DFT results

Calculations on the splitting of AlH(CH3)2* into AlH(CH3)* and CH3* on the aluminum-terminated (100) face of RuAl already carrying 13.0 adsorbed fluorine atoms per square nanometer (cell cross-section 1.07 nm^2) with harmonic transition-state theory on r²SCAN+rVV10//rev-vdW-DF2 (remark: the same calculation in rev-vdW-DF2 missed its lab check on clean surfaces' barriers; the barrier may be too high, as the path starts above the reactants' lowest state; the saddle has no imaginary mode on a rigid slab; the surface itself rearranges; the layer rearranges into a higher form than its reference, and a lower one may exist; any barrier to entering the layer is left out; the saddle is mainly another motion than the bond's breaking) yield a log10 of the reactive uptake coefficient at 300 °C, excluding site blocking by the layer of -0.8.
Calculations on AlH(CH3)2* dissociation to Al(CH3)2* and H* on the Al/Ni-terminated NiAl(110) surface with 22.4 preadsorbed Ni atoms per nm² (cell cross-section 0.94 nm^2) with harmonic transition-state theory on RPBE//rev-vdW-DF2 yield a reactive sticking coefficient at 300 °C (log10) of 0.0.
With harmonic transition-state theory on rev-vdW-DF2, we obtain for the reaction IrCp(CO)2* → Ir(cyclo[CCHCHCHCH])(CO)2* + H* on Ir(111) precovered with 5.6 NH per nm² (1.61 nm² cell) (remark: this method missed its lab check on clean surfaces' barriers; the layer has a lower arrangement that the search missed; counts from the reactant's rearranged layer; the top may be too high, as its layer is in a higher form than the reactant's; the search may have missed a lower arrangement of the layer; may be too fast, as any rise to the separated fragments isn't counted) a log10 of the reactive uptake coefficient at 300 °C, excluding site blocking by the layer of 0.0.
With harmonic transition-state theory on r²SCAN+rVV10//rev-vdW-DF2, we obtain for the reaction Ti(N(CH3)2)2Cl2* → Ti(CH3NCH2)(N(CH3)2)Cl2* + H* on Al-terminated Al3Ti(110) precovered with 7.1 CH3 per nm² (cell cross-section 1.4 nm^2) (remark: the same calculation in rev-vdW-DF2 missed its lab check on clean surfaces' barriers; the layer has a lower arrangement that the search missed; the program warned about an electronic state; the search may have missed a lower arrangement of the layer; the layer is metastable; may be too fast, as any rise to the separated fragments isn't counted) a log10 of the reactive uptake coefficient at 300 °C, excluding site blocking by the layer of -17.5.
Calculations on the reaction SiH2Cl2* → SiH2Cl* + Cl* on Si-terminated Mo3Si(110) precovered with 14.8 F per nm² (1.35 nm² cell) with harmonic transition-state theory on RPBE//rev-vdW-DF2 (remark: the layer has a lower arrangement that the search missed; the surface itself rearranges; counts from the reactant's rearranged layer; the top may be too high, as its layer is in a higher form than the reactant's; may include a further rebuilding of the surface) yield a log10 of the reactive uptake coefficient at 300 °C, excluding site blocking by the layer of -35.8.
With harmonic transition-state theory on r²SCAN+rVV10//rev-vdW-DF2, we obtain for the reaction Ru(Me-amd)2(CO)2* → Ru(CH3NC(CH3)NCH2)(Me-amd)(CO)2* + H* on Ru(0001) precovered with 23.9 B per nm² (1.59 nm² cell, Me-amd: N,N'-dimethylacetamidinate) (remark: the same calculation in rev-vdW-DF2 missed its lab check on clean surfaces' barriers; the saddle has no imaginary mode on a rigid slab; the surface itself rearranges; the search may have missed a lower arrangement of the layer; may be too fast, as any rise to the separated fragments isn't counted) a reactive sticking coefficient at 300 °C (log10) of 0.0.
Calculations on dissociation of adsorbed AlI into adsorbed Al and I on Al/Rh-terminated RhAl(110) precovered with 8.9 O per nm² (cell cross-section 1.01 nm^2) with harmonic transition-state theory on optB88-vdW//rev-vdW-DF2 (remark: the same calculation in rev-vdW-DF2 missed its lab check on clean surfaces' barriers; the surface itself rearranges; may include a further rebuilding of the surface; any barrier to entering the layer is left out) yield a log10 of the reactive uptake coefficient at 300 °C, excluding site blocking by the layer of 0.0.
Calculations on the decomposition of Ni(CH2CHCH2)2* to Ni(CH2CHCH2)* + CH2CHCH2* on N(CH3)2-covered Ni/Si-terminated NiSi(111) at 2.6 N(CH3)2/nm² (cell cross-section 1.16 nm^2) with harmonic transition-state theory on r²SCAN+rVV10//rev-vdW-DF2 (remark: the same calculation in rev-vdW-DF2 missed its lab check on clean surfaces' barriers; the layer rearranges into a higher form than its reference, and a lower one may exist; any barrier to entering the layer is left out; no saddle was found on the path; may be too fast, as any rise to the separated fragments isn't counted) yield a log10 of the reactive uptake coefficient at 300 °C, excluding site blocking by the layer of 0.0.